At the PBEsol on HSE06 geometries level, tungsten in an interstitial position in wurtzite gallium(III) nitride (space group P6_3mc, #186) (charge +2, spin 1, about Cs symmetry, nucleus: Ga with 4 N at 1.89 to 2.05 Å and 1 Ga at 2.62 Å, 3.25 Å from the atom with the most spin, mean of 2 alike) shows a quadrupole coupling eQVzz/h of ⁶⁹Ga of -27.8 MHz and a net spin on the atom (in its Voronoi cell) of 0.008 electrons.